Computed values

Compound & Symmetry & Functional & Volume [Å³/atom] \\
\hline
Ba$_8$IrPt$_2$In & No. 10 & DFT (r2SCAN) & 46.4 \\
KGaBr$_6$ & No. 1 & r2SCAN+rVV10 & 33.5 \\
AuSb$_2$As$_2$ & No. 12 & r2SCAN+rVV10 & 23.6 \\
Ti$_2$CoCu & No. 123 & DFT (r2SCAN) & 13.9 \\
MoCo$_2$Ir & No. 38 & DFT (r2SCAN) & 12.7 \\
Cs$_3$IBr$_2$ & No. 164 & r2SCAN+rVV10 & 50.0 \\
Nd$_4$FeOS$_6$ & No. 186 & DFT (r2SCAN) & 21.2 \\
C$_8$H$_7$BrO$_4$ & No. 14 & r2SCAN+rVV10 & 10.4 \\
YHfPd6 & P4/mmm & DFT (r2SCAN) & 16.4 \\
Mg$_8$RhZn$_2$ & No. 12 & DFT (r2SCAN) & 19.1 \\
Ca$_3$Ni$_4$Ge$_4$ & No. 217 & DFT (r2SCAN) & 17.6 \\
Na4PuO4 & C2/m & DFT (r2SCAN) & 15.2 \\
ScNiGa & C2/m & DFT (r2SCAN) & 15.7 \\
RbCePdTe$_3$ & No. 11 & r2SCAN+rVV10 & 35.0 \\
ordered MgIn$_{0.25}$Ga$_{3.75}$ & No. 123 & DFT (r2SCAN) & 18.3 \\
Ca$_6$Au$_2$In & No. 71 & DFT (r2SCAN) & 30.7 \\